Calculated properties

InGaZnO4 (amorphous, low density, 5.53 g/cm³), In atom (bonded to 5 O; 3.98 Å from the defect) at an O vacancy holding one H (charge -1; as H on metal; the missing O was bonded to 1 In, 1 Ga and 2 Zn; nearest metals Zn at 1.9 Å, Ga at 1.9 Å, In at 2.3 Å, Zn at 2.4 Å and Ga at 3.5 Å) by r²SCAN (remark: such values missed their lab check, which had only other elements; a learned potential made the glass; it may ionize in a larger cell; metals trap two of the electrons, and in HSE06 such forms are almost never as stable as charge +1) -> quadrupole coupling constant C_Q of ¹¹⁵In 137 MHz, η (EFG) 0.62